Simulation summary

[r2SCAN meta-GGA] Heusler MnFe2Al, in the unit cell of VFe2Al: average Fermi velocity = 1.940 10⁵ m/s, largest local magnetic moment (spin contribution) = 2.337 Bohr magnetons
[DFT-LDA] SnSe (tin selenide) (#194): average Fermi velocity = 6.942 10⁵ m/s
[DFT (PBE)] PdCoOS (#160), under biaxial strain of -1% in the (11-20) plane: average Fermi velocity = 2.969 10⁵ m/s, strain energy = 2.702 meV/atom, mean in-plane normal stress in the tension-positive convention = -3.372 GPa
[DFT-LDA] AgInSSe (#156), in the unit cell of AuInSSe: average Fermi velocity = 2.922 10⁵ m/s